With HSE06 on r2SCAN geometries, we obtain for an O atom (bonded to 2 In, 1 Ga and 1 Zn; 2.62 Å from the defect) at interstitial H (charge -1; as a hydroxyl; nearest metals Zn at 2.6 Å, Zn at 2.6 Å, In at 2.6 Å, In at 2.8 Å and In at 2.8 Å) in amorphous mixed oxide of indium, gallium and zinc in the atomic proportions 2:1:3 (remark: such values missed their lab check; a learned potential made the glass; it may ionize in a larger cell; metals trap two of the electrons, and in HSE06 such forms are almost never as stable as charge +1; includes a lasting rearrangement of the glass) a ¹⁷O quadrupolar coupling constant C_Q of -3.43 MHz.
Calculations on an O atom (bonded to 1 Ga and 3 Zn; 2.47 Å from the defect) at an O vacancy (charge 0; the missing O was bonded to 2 Ga and 1 Zn; nearest metals Zn at 1.6 Å, Ga at 1.7 Å, Ga at 2.4 Å, Ga at 3.1 Å and Ga at 3.2 Å) in a-GaZnO (Ga:Zn = 2:1) with HSE06 on r2SCAN geometries (remark: such values missed their lab check; a learned potential made the glass) yield a ¹⁷O quadrupolar coupling constant C_Q of -3.28 MHz.
Calculations on an O atom (bonded to 1 Ga and 3 Zn at 1.89 to 2.35 Å) in amorphous mixed oxide of indium, gallium and zinc in the atomic proportions 1:3:2 (quenched sample no. 6, free of defects) with LAK on r2SCAN geometries (remark: such values missed their lab check; a learned potential made the glass) yield a ¹⁷O quadrupolar coupling constant C_Q of 3.30 MHz.
With r²SCAN, we obtain for an O atom (bonded to 2 In and 1 Ga; 3.12 Å from the defect) at an O vacancy (charge 0; the missing O was bonded to 3 In and 1 Ga; nearest metals In at 2.0 Å, In at 2.1 Å, In at 2.1 Å, Ga at 2.3 Å and Ga at 4.0 Å) in a-InGaO (In:Ga = 2:1) (remark: such values missed their lab check; a learned potential made the glass; it may ionize in a larger cell) a ¹⁷O quadrupolar coupling constant C_Q of 4.40 MHz and an electric field gradient asymmetry parameter of 0.09.